First-principles data

At the DFT-PBEsol level, the (11-20) facet of As3Ga4InSb2 (R3m, #160) (8.4 Å thick layer) shows a calculated smallest direct gap of 0.975 eV.